DFT results

MACE-MPA-0 (machine-learned potential) gives the (100) facet of La-Cu-Ga compound LaCuGa3 in I4mm, tetragonal (film thickness 6.4 Å) a surface energy per unit area of 1.0 J m⁻².
r2SCAN meta-GGA predicts that the (100) surface of BaCuSi in P4/nmm (10.4 Å film) has a surface energy per unit area of 0.7 J m⁻².
r2SCAN meta-GGA predicts that CoNa2F2Cl2 in C2/m, monoclinic (remark: doubtful) has a calculated maximum gap around the Fermi energy of 1.514 eV.
HSE06 hybrid DFT gives Ir4As4TeSe3 in R3, rhombohedral an E_form of -0.7 eV/atom.
r2SCAN meta-GGA gives a thin film exposing the (11-20) face of Ba-Sr-Cu compound BaSr2Cu (~9 Å thick, indexed on the ordered crystal's axes, outermost Ba replaced by Ca) an electron work function of 2.7 eV.
OFR2 gives Fe substituting for Cr in TaWCr2 in Fm-3m (1 in 16) a DOS near E_F (about ±0.4 eV) of 0.618 states/eV per atom.
DFT-LDA predicts that Na2MnH6 in Fm-3m has a maximum local spin moment of 2.916 Bohr magnetons, a Voigt-Reuss-Hill Poisson ratio ν_VRH of 0.255, a polycrystalline P-wave velocity of 4.878 km s⁻¹, a transverse elastic wave velocity in the polycrystal of 2.797 km s⁻¹ and a Debye temperature from elastic constants of 430.5 K.
N12-SX gives pyrite platinum pernitride a calculated maximum gap around the Fermi energy of 2.897 eV and a calculated energy separation between the highest filled and lowest empty states of 2.897 eV.
HSE06 hybrid DFT gives Si substituting for Ge in Cu2CdGeSe2Te2 in C2 (1 in 4) a calculated maximum gap around the Fermi energy of 0.873 eV and a calculated energy separation between the highest filled and lowest empty states of 0.873 eV.
rev-vdW-DF2 gives the (110) facet of Rh-Cu compound Rh4Cu in I4/m, tetragonal (film thickness 12.6 Å) an electron work function of 5.1 eV.
MACE-MPA-0 (machine-learned potential) predicts that RuFe3Y2As2P2 in C2, monoclinic has a transverse elastic wave velocity in the polycrystal of 3.112 km s⁻¹ and a Debye temperature from elastic constants of 416.9 K.
HISS+SOC predicts that the (100) facet of lanthanum tin selenide La2SnSe5 in Pbam, orthorhombic (film thickness 4.0 Å) (remark: doubtful: this k-mesh is coarse for a metal) has an IP of 6.7 eV.
DFT (PBEsol) gives the Ni-Au compound Ni4Au3 in I4/mmm, tetragonal a transverse elastic wave velocity in the polycrystal of 1.780 km s⁻¹ and a Debye temperature from elastic constants of 253.0 K.
r2SCAN meta-GGA predicts that the (110) surface of MoPt4 in I4/mmm (7.7 Å film) has an average nearest-neighbor distance of 2.663 Å, a height difference between the highest and lowest nuclei in the film of 5.711 Å and a shortest interatomic distance d_min of 2.580 Å.
DFT (PBEsol) gives P substituting for N (site 2 of 6) in Nb5V2CN6 in P3m1 (16.7% P) a DOS near E_F (about ±0.4 eV) of 0.333 states/eV per atom.
r2SCAN+SOC gives a neutral vacancy on the Ag sublattice (V_Ag) in CdAg2GeS4 in I-42m, tetragonal (32-atom supercell, elemental reference states) (remark: doubtful: it includes the strain energy of another functional's geometry) a defect formation energy of 1.0 eV.